Simulation summary

formula & symmetry & system & functional & remark & result & experimental value \\
\hline
ordered In$_{0.5}$Ga$_{0.5}$S$_{0.25}$Se$_{0.75}$ & P3m1, #156 & - & r²SCAN+D4 & - & energy of formation -0.68 eV/atom & - \\
WNbSSe3 & P3m1 & - & GFN1-xTB (tight binding) & - & density of states within about 0.2 eV of the Fermi level 0.798 states/eV per atom & - \\
Al1 Cd1 Zn1 & P4mm, #99 & -2% [110] uniaxial strain & PET-OMat-S (machine-learned potential) & - & volume 19.1 Å³/atom & - \\
Li1 N1 Ru1 & P6$_3$mc, #186 & (0001) in-plane biaxial strain of +0.8% & PBEsol & - & lattice constant a 3.187 Å; lattice constant c 8.508 Å; density 5.414 g/cm³; mean distance to the nearest neighbour 2.065 Å; shortest distance from Li to its first shell of neighbours 2.411 Å; longest distance from Li to its first shell of neighbours 2.411 Å & - \\
W6PtAl & Pm-3 & - & PET-OMat-S (machine-learned potential) & - & volume 15.9 Å³/atom & - \\
CuAlO$_2$ (copper(I) aluminate) & I4mm, #107 & under 8 GPa & PBE+D3(BJ) & - & density of states within about 0.2 eV of the Fermi level 0.315 states/eV per atom; mean Fermi velocity 3.129 10⁵ m/s & - \\
clinosafflorite (cobalt diarsenide) & - & - & PBEsol & - & calculated smallest direct gap 0.270 eV & band gap = 0.35 eV (thermal gap, approximate) \\
tetragonal GeInSbTe4 & I-4m2 & lattice parameters set to GeBiSbTe4 values & LDA & doubtful & density of states within about 0.2 eV of the Fermi level 0.346 states/eV per atom & - \\
L10 PdPt & P4/mmm & - & PBEsol & - & lowest optical phonon at the zone centre (negative if imaginary) 151.6 cm⁻¹ & - \\
C (carbon) & Fd-3m, #227 & (001) in-plane biaxial strain of -1.5% & PBE & - & mean electron mass 0.40 m_e & unstrained C (diamond, Fd-3m): electron mass = 0.386 m_e (single crystal, conductivity, time-resolved cyclotron resonance) \\
cubic La2O3 & Ia-3 & - & PBE0 & - & calculated band gap 5.64 eV & La2O3 (C-form, Ia-3): optical gap = 5.6 eV (film, onset of strong absorption, UV absorption edge) \\
AlGa3N4 & P3m1 & -1.5% uniaxial strain along [11-20] & r²SCAN & - & lowest optical phonon at the zone centre (negative if imaginary) 109.5 cm⁻¹ & - \\
B2 N1 P1 & P-6m2, #187 & - & rVV10 & - & bulk modulus 88 GPa & - \\
Ge1 Si2 & C2/m, #12 & +1.2% [100] uniaxial strain & GFN1-xTB (tight binding) & - & lowest optical phonon at the zone centre (negative if imaginary) 87.75 cm⁻¹ & - \\
Al2 Cl1 N1 & P3m1, #156 & at the lattice parameters of Ga$_2$NCl & r²SCAN & - & calculated band gap 0.00 eV & - \\
ordered Ga$_{1.5}$Al$_{0.5}$NP & Cm, #8 & -1.6% [010] uniaxial strain & LDA & - & density of states within about 0.2 eV of the Fermi level 0.046 states/eV per atom; energy relative to the unstrained cell 2.361 meV/atom; uniaxial stress, positive in tension -2.932 GPa & - \\
ordered MoS$_{0.75}$Se$_{0.75}$Te$_{0.5}$ & Pm, #6 & (001) plane strained biaxially by -3%, remaining dimensions unchanged & PET-MAD-S 1.6+D3(BJ) (machine-learned potential) & - & energy relative to the unstrained cell 23.32 meV/atom; mean in-plane stress, positive in tension -6.504 GPa & - \\
Al4 Co2 Ni1 Pt1 & P4/mmm, #123 & - & MACE-MPA-0 (machine-learned potential) & - & energy of formation -0.70 eV/atom & - \\
VW3Si4 & Pmm2 & - & BLYP & - & density of states within about 0.2 eV of the Fermi level 0.484 states/eV per atom & - \\
Na3Sb & Pmm2 & +2.4% uniaxial strain along [010] & SevenNet-l3i5 (machine-learned potential) & - & energy relative to the unstrained cell 1.626 meV/atom; uniaxial stress, positive in tension 0.763 GPa & - \\
ordered MnSe$_{0.75}$Te$_{0.25}$ & - & free-standing 2D crystal, uniaxially strained by +1.5% along a shortest lattice vector & PBEsol & doubtful & work function 4.19 eV & - \\
Hf3 O8 W1 & Pmmm, #47 & - & PBEsol & - & lattice constant a 3.538 Å; lattice constant b 4.960 Å; lattice constant c 7.088 Å; density 11.31 g/cm³; mean distance to the nearest neighbour 2.149 Å & - \\
MoOS & F-43m & - & PBEsol & - & largest spin moment on one atom 1.506 μB & - \\
Nb1 Se2 Te2 Zr1 & P2/m, #10 & - & PBEsol & - & density of states within about 0.2 eV of the Fermi level 0.574 states/eV per atom; shear modulus (Hill average) 24.15 GPa; Young's modulus (Hill average) 57.73 GPa & - \\